We ran DFT-LDA on the neutral point defect Cu(Ag) (next to 6 Ag, 2 Al and 4 Cu) in Ag₂CuAl₂ (No. 44) (35-atom cell, chemical potentials of the pure elements) (remark: doubtful: it includes the strain energy of another functional's geometry) and found that its formation energy is 0.36 eV.
We ran HSE06 hybrid DFT on the (010) surface of ZrMoSi (Pnma) (3.5 Å film) and found that its electron work function is 3.76 eV.